DFT results

At the TASK level, B on the Si site near the interface of SiO₂ on Si(001) (7.8 Å from interface 1 on the Si side) (remark: one site in one model; shallow levels aren't counted) shows a stable charge across the gap of Si of -1 e.